YCa₃ (Cmmm), pressurized to 4 GPa by optB88-vdW → density of states within about 0.2 eV of the Fermi level 1.655 states/eV per atom, mean Fermi velocity 1.588 10⁵ m/s